DFT results

Within DFT-PBEsol, Y3MnAlPS6 in P1 (far pair) (remark: not the ground state; doubtful: the moment doesn't fit the electron count, so bands are partly filled on this k-mesh) is found to have a net spin moment of the cell of 7.5 μB and a largest spin moment on one atom of 3.297 μB.
A Bi atom occupying a Ge lattice site (site 2 of 2) in MgSnGe₂O₆ in R3 (1 in every 8 substituted) was studied in WC (remark: doubtful), where its net spin moment of the cell equals 0.465 μB and its largest spin moment on one atom equals 0.045 μB.